Calculations on GaB4AsP3Sb (space group P1) with r²SCAN yield a one-third of the trace of the high-frequency dielectric tensor of 10.32 and a mean long-wavelength refractive index of 3.213.

Calculations on ordered BaZr0.5Ti0.5O3 (space group Fm-3m) (uniaxial [111] strain of +1.5%) with r²SCAN yield a min. optical phonon freq. at Γ (imag. as negative) of 90.00 1/cm, a one-third of the trace of the high-frequency dielectric tensor of 5.134, a mean long-wavelength refractive index of 2.266 and a refractive index difference ne − no of 0.012.

With LDA, we obtain for AgAl (space group Cmcm) a density of states within about 0.2 eV of the Fermi energy of 0.245 states/eV per atom.

With GGA-PBEsol, we obtain for In2GeBr2I2 (space group C2/m) a formation energy from the elements of -0.61 eV/atom.

With RPA@r2SCAN, we obtain for RhCu2Al (space group P4mm) a formation energy from the elements of -0.38 eV/atom.

Calculations on Cu3In2Ge (space group P6/mmm) (fixed Ni3In2Ge cell) with GGA-PBEsol (remark: without LO-TO splitting) yield a maximum zone-center phonon frequency (no LO-TO splitting) of 288 1/cm.

Calculations on MgAlGaSnAs4 (space group I-4) with r²SCAN yield a min. optical phonon freq. at Γ (imag. as negative) of 76.81 1/cm.

Calculations on SrAlO3 (space group Pm-3m) with HSE yield a volume per atom of 10.9 Å^3/atom.

Calculations on Ag5H4F (space group C2/m) with GGA-PBEsol yield a calculated energy gap of 0.00 eV.

Calculations on β-HfMo2O8 (under biaxial strain of +2% in the (001) plane) with PET-OMAD-S (machine-learned potential) yield a volume per atom of 13.0 Å^3/atom.

Calculations on BaNb2O6 (space group C2/m) with G0W0+BSE yield an exciton binding energy (lowest direct state) of 1.000 eV and a refractive index at 589 nm including excitonic effects of 2.048.

With HSE, we obtain for ZrCuSn (space group P-6m2) an elastic-constant Debye temperature TD of 362.4 K.